First-principles data

monoclinic Pb$_7$STe$_6$ [C2/m, monoclinic], neutral V$_{Pb}$ center (site 3 of 4), 42-site supercell, all Δμ = 0 relative to the elemental phases / LDA / defect formation enthalpy ΔH$_f$: 1.86 eV
orthorhombic Ir$_2$Ni [Pnma, orthorhombic], neutral V$_{Ir}$ center (site 1 of 2), iridium-rich, 24 atoms/cell / HSE (remark: doubtful: it includes the strain energy of another functional's geometry) / defect formation enthalpy ΔH$_f$: 1.78 eV
cubic GdMn$_4$Cu$_3$O$_{12}$ [Im$\bar{3}$, cubic], neutral Mn$_{Cu}$ center, 40-site supercell, all Δμ = 0 relative to the elemental phases / r²SCAN (remark: doubtful) / defect formation enthalpy ΔH$_f$: -2.87 eV
monoclinic Ba$_2$InTe$_4$ [P2$_1$/m, monoclinic], neutral In$_{Te}$ center (site 2 of 3), 28-site supercell, all Δμ = 0 relative to the elemental phases / HSE (remark: doubtful: it includes the strain energy of another functional's geometry) / defect formation enthalpy ΔH$_f$: 2.01 eV
trigonal Y$_3$Rh$_2$AuZn$_3$ [P31m, trigonal], neutral V$_{Zn}$ center, 27-site supercell, all Δμ = 0 relative to the elemental phases / PET-OMAD-S (machine-learned potential) / defect formation enthalpy ΔH$_f$: 1.31 eV
tetragonal Hf$_{12}$TiAl$_3$ [P4/mmm, tetragonal], neutral V$_{Hf}$ center (site 5 of 5), 32-site supercell, all Δμ = 0 relative to the elemental phases / PET-MAD-S 1.6 (machine-learned potential) / defect formation enthalpy ΔH$_f$: 2.27 eV
trigonal Ca$_3$Au$_4$Zn$_2$In$_2$ [P$\bar{3}$m1, trigonal], neutral In$_{Au}$ center (8-fold site), 33-site supercell, all Δμ = 0 relative to the elemental phases / SG4 (remark: doubtful: it includes the strain energy of another functional's geometry) / defect formation enthalpy ΔH$_f$: 0.81 eV
Ca9In4N [P-1], neutral Ca interstitial, 28-atom cell, from the pure elements / r²SCAN / defect formation enthalpy ΔH$_f$: 1.04 eV
Mg6ZnGa [Amm2], neutral Zn vacancy, 32-atom cell, from the pure elements / r²SCAN / defect formation enthalpy ΔH$_f$: 0.86 eV
Zn6S5Se [P31m], neutral Zn vacancy (site 2 of 3), 36-atom cell, from the pure elements / MACE-MPA-0 (machine-learned potential) / defect formation enthalpy ΔH$_f$: 3.16 eV
tetragonal ScSi$_2$NbO$_8$ [I$\bar{4}$, tetragonal], neutral F$_{i}$ center, 48-site supercell, all Δμ = 0 relative to the elemental phases / AM05 (remark: doubtful: it includes the strain energy of another functional's geometry) / defect formation enthalpy ΔH$_f$: 1.67 eV
triclinic Cd$_6$HgTe$_7$ [P1, triclinic], neutral V$_{Cd}$ center (site 4 of 6), 28-site supercell, all Δμ = 0 relative to the elemental phases / PET-OMAD-S (machine-learned potential) / defect formation enthalpy ΔH$_f$: 2.30 eV